Simulation summary

Na2MgSiS4 in Pc, (010) surface by r2SCAN+rVV10 → surface energy σ 0.41 J/m2